[DFT (LDA)] titanium germanide TiGe in P6₃/mmc: volume = 20.4 Å³ per atom
[DFT-PBEsol] SnZnO2 in R3m: electron effective mass = 0.42 electron masses